Calculations on the reaction O-H* + O-W(NtBu)2(NMe2)* → (O)2W(NtBu)2* + HNMe2 (later ligand exchange; following O-H* + W(NtBu)2(NMe2)2 → O-W(NtBu)2(NMe2)* + HNMe2; the grafted W is bonded to one O of the surface) on OH-covered a-SiO2 with 4.1 OH nm⁻² (1.45 nm² cell) with r²SCAN+rVV10 (remark: one patch of a glass that a learned potential made) yield a ΔZPE‡ of -0.01 eV.

Calculations on the reaction H* + H* → H2(g) (recombinative desorption) at an adatom and the nearest rest atom (Si-H and Si-H) on otherwise clean Si(111)-2x2 adatom structure (1.54 nm² cell) with r²SCAN+rVV10 yield a ΔZPE‡ of -0.13 eV and a ΔZPE of reaction (to separated products) of -0.17 eV.